{"compound": "NaCaBi", "space_group": "P63/mmc", "method": "r2SCAN+rVV10", "formation energy [eV/atom]": -0.83}